DFT results

CrGaO₇Zn₄ [#194] was studied in DFT (r2SCAN), where its magnetic moment equals 0.2 Bohr magnetons per atom.
Within PBE+U, AlAs₄Gd₃K₃ [#186] is found to have a magnetic moment of 2.2 Bohr magnetons per atom.
Within PBE+U, AsGdP₂ [#12] is found to have a magnetic moment of 0.9 Bohr magnetons per atom.
Within PBE+U, YLu3V4O16 [C222] is found to have a magnetic moment of 0.0 Bohr magnetons per atom.
YCo4B4 [P42/nmc] was studied in DFT-PBE, where its magnetic moment equals 0.0 Bohr magnetons per atom.
Within DFT-PBE, CrN₄Zr₃ [#221] (same cell size and shape as HfZr₃N₄) is found to have a magnetic moment of 0.4 Bohr magnetons per atom.
CsMnI₃ (cesium manganese iodide) [#194] (biaxially strained by -1.2% in the (0001) plane) was studied in PBE+U, where its magnetic moment equals 0.0 Bohr magnetons per atom.
Within rev-vdW-DF2, BiClRu [#156] (same cell size and shape as NbBiCl) is found to have a magnetic moment of 0.7 Bohr magnetons per atom.
Measurements on Ni3Pt (Pm-3m) find a saturation moment per atom of 0.415 μB (Cu3Au type, 0 K, ordered state). L12 Ni₃Pt [#221] was studied in vdW-DF-cx, where its magnetic moment equals 0.6 Bohr magnetons per atom.
B2 HfCo [Pm-3m] was studied in DFT-PBEsol, where its magnetic moment equals 0.3 Bohr magnetons per atom.
Within PBE+U, Cs₂F₅FeRb [#127] is found to have a magnetic moment of 0.4 Bohr magnetons per atom.
FeTa2O6 [P42/mnm] was studied in DFT (r2SCAN), where its magnetic moment equals 0.4 Bohr magnetons per atom.
MnSiN₂ (manganese silicon nitride) [#8] (uniaxially strained by -4.5% along [001], zero transverse strain) was studied in DFT-PBEsol, where its magnetic moment equals 0.0 Bohr magnetons per atom.
Within DFT-PBEsol, LiCrTiO₄ (lithium chromium titanate) [#74] (biaxially strained by +0.8% in the (010) plane) is found to have a magnetic moment of 0.0 Bohr magnetons per atom.
Within DFT (LDA), MnS (manganese sulfide) [#166] (biaxially strained by +3.6% in the (0001) plane) is found to have a magnetic moment of 0.0 Bohr magnetons per atom.
Within DFT-PBE, K2CuFeCl6 [P4/mmm] is found to have a magnetic moment of 0.4 Bohr magnetons per atom.